First-principles data

Formula & Space group & Case & Theory & Remark & Calculated band gap [eV] & lab value \\
\hline
AlFe$_{2}$Re & F$\bar{4}$3m, cubic & - & DFT-r2SCAN & - & 0.00 & - \\
Al$_{2}$Ti & Pmmn, orthorhombic & (001) in-plane biaxial strain of -1.5% & rSCAN & - & 0.00 & - \\
Pt5Ga3 & Pbam & -3% uniaxial strain along [001] & DFT-r2SCAN & - & 0.00 & - \\
BaS (barium monosulfide) & P6$_{3}$/mmc, hexagonal & - & r²SCANh & - & 2.86 & BaS (Fm-3m): band gap 4.0 eV \\
VP$_{4}$ (vanadium tetraphosphide) & C2/c, monoclinic & - & SCAN & - & 0.00 & - \\
Sn$_{2}$Y$_{2}$Ba$_{2}$O & I4/mmm, tetragonal & lattice fixed to that of Ba$_{2}$Y$_{2}$Ge$_{2}$O & DFT-HSE06 & - & 0.00 & - \\
C12H4P2Se2 & P-1 & at 6 GPa & HSE06+D3 & - & 0.72 & - \\
WSi & P4/nmm, tetragonal & - & DFT-HSE06 & - & 0.00 & - \\
Ir$_{4}$V$_{2}$Ti$_{2}$ScY & C222, orthorhombic & - & HISS & - & 0.00 & - \\
CoFeSc$_{2}$ & P4/mmm, tetragonal & - & rMS-RPBEl & - & 0.00 & - \\
PbGeAl$_{2}$F$_{10}$ & C2, monoclinic & - & DFT-HSE06 & - & 6.19 & - \\
Fe6ZnGe & P4/mmm & - & GAM & - & 0.00 & - \\
4H-carborundum & P6$_{3}$mc, hexagonal & under +1.5% shear between [1$\bar{1}$00] and [11$\bar{2}$0] & MS2 & - & 2.43 & unstrained SiC (4H, P63mc): band gap 3.26 eV (300 K) \\
TaPt2S2Se4 & P3m1 & +2% uniaxial strain along [11-20] & MS-B86bl & - & 0.00 & - \\
Zn4STe3 & P-43m & - & PBE0 & doubtful: the k-points may have missed a band edge, or a crossing of bands & 2.62 & - \\
In$_{2}$ZnGeAs$_{4}$ & I$\bar{4}$2m, tetragonal & lattice fixed to that of ZnIn$_{2}$SnAs$_{4}$ & DFT-HSE06 & - & 0.32 & - \\